With r2SCAN+U fit to orders, Monte Carlo, we obtain for monoclinic neodymium cobalt manganese oxide Nd₂CoMnO₆ [C2/c, monoclinic] (transition: Curie) a Curie temperature by the fit to orders of 256 K.
With r2SCAN fit to orders, Monte Carlo, we obtain for trigonal Cd₆BeCoCr₁₆S₃₂ [P3m1, trigonal] (transition: Curie) a Curie temperature by the fit to orders of 234 K.